Simulation summary

Crystal & Symmetry & Functional & Transverse speed of sound in a polycrystal [km/s] & Elastic Debye temperature [K] \\
\hline
Rh2SbAsSe2 & P21 & SevenNet-l3i5+D3(BJ) (machine-learned potential) & 2.237 & 283.0 \\